amorphous SiO₂ with 4.1 Si-CH₃ per nm², one impact of a neutral 25 eV H atom, along the surface normal, aiming point 0.1 Å from the uppermost Si atom, trajectory missing H 1.7 Å above the top by 1.28 Å and C 0.8 Å above the top by 1.40 Å, 0 K slab, depth d > 0 below the host's highest atom, d < 0 above it
functional: r2SCAN molecular dynamics
remark: the pseudopotentials make the closest collision's repulsion too low; one trajectory, not a mean; a learned potential made the glass
E_kin,slab(t = 52.4 fs): 1.53 eV

interstitial hydrogen in amorphous SnO₂, sample #6, 156 atoms
functional: r2SCAN meta-GGA
remark: a learned potential made the glass; not checked against measurements
all-O-site mean energy relative to the global minimum found, q = +1: 1.18 eV
energy standard deviation across all O sites, charge +1: 0.45 eV

orthorhombic Si₂CN₄ in Aea2, point defect Pt_Si
functional: r2SCAN meta-GGA
shortest Pt–N bond length, q = -4: 1.98 Å
off-center displacement of Pt (charge state -4): 0.96 Å

4H-SiC, point defect Al_C, 4H, Al on the C(h) site, off-center (interstitial–vacancy-like), q = +4, 1 unpaired electron, 1×10²⁰ cm⁻³, no free-carrier scattering
functional: r2SCAN + T-matrix and Boltzmann transport
remark: this method missed its lab check on dopants that give free carriers; the defect's scattering is probably a little low; leaves out scattering by the defect's spin or reorientation; rough, as its electronic state depends on the k-points
average phonon-defect relaxation rate 1/τ at 2 THz, force-constant change only: 2.0 ns⁻¹
average phonon-defect relaxation rate 1/τ at 3 THz, force-constant change only: 15 ns⁻¹
average phonon-defect relaxation rate 1/τ at 4 THz, force-constant change only: 85 ns⁻¹
average phonon-defect relaxation rate 1/τ at 6 THz, force-constant change only: 360 ns⁻¹
average phonon-defect relaxation rate 1/τ at 8 THz, force-constant change only: 190 ns⁻¹
average phonon-defect relaxation rate 1/τ at 12 THz, force-constant change only: 200 ns⁻¹